| crystal | symmetry | case | theory | remark | surface formation energy [J/m2] |
|---|---|---|---|---|---|
| V$_{2}$RhCoGe$_{2}$ (100) | Pmn2$_{1}$ | thickness t = 3.7 Å | r²SCAN | - | 1.9 |
| orthorhombic tin(II) fluoride (001) | - | thickness t = 16.5 Å | GGA-PBE | doubtful: it includes the strain energy of another functional's geometry | 0.0 |
| LiZn$_{3}$ (0001) | P6$_{3}$/mmc | thickness t = 8.6 Å | PBEsol+D3(BJ) | doubtful: it includes the strain energy of another functional's geometry | 1.5 |
| rutile germanium oxide (100) | - | thickness t = 6.6 Å | LDA | doubtful: it includes the strain energy of another functional's geometry | 1.4 |
| CaZnBiF (100) | P4/nmm | thickness t = 4.2 Å | r2SCAN+SOC | doubtful: it includes the strain energy of another functional's geometry | 0.4 |
| CrB-type calcium monosilicide (001) | - | thickness t = 9.7 Å | GGA-PBE | doubtful: it includes the strain energy of another functional's geometry | 0.8 |
| SrHfRu$_{2}$Ge$_{2}$ (100) | Pmn2$_{1}$ | thickness t = 6.6 Å | GGA-PBE | - | 1.1 |
| WMoN (100) | I-4m2 | thickness t = 8.5 Å | rSCAN | doubtful: it includes the strain energy of another functional's geometry | 2.0 |
| chalcopyrite In$_{0.5}$Ga$_{0.5}$P (110) | I-42d | thickness t = 6.0 Å | GGA-PBEsol | - | 0.8 |
| Sc$_{2}$InN$_{3}$ (010) | Immm | thickness t = 4.5 Å | PET-MAD-S 1.6 (machine-learned potential) | - | 1.2 |
| B2 YCu (110) | - | thickness t = 4.8 Å | GGA-PBEsol | - | 1.2 |
| B1 zinc(II) oxide (110) | - | thickness t = 4.5 Å | rigid-ion Morse (force field) | - | 2.0 |
| ScCu2N2Cl | P-6m2 | (11-20) surface, 6.3 Å film | GGA-PBEsol | - | 0.6 |
| TiPtSiGe (100) | Pmn2$_{1}$ | thickness t = 3.7 Å | r²SCAN | doubtful: it includes the strain energy of another functional's geometry | 1.4 |
| EuSrO$_{2}$ (110) | P4/mmm | thickness t = 10.3 Å | r²SCAN | doubtful: it includes the strain energy of another functional's geometry | 0.6 |
| TiHfCN (11-20) | R3m | thickness t = 9.4 Å | GGA-PBEsol | - | 3.4 |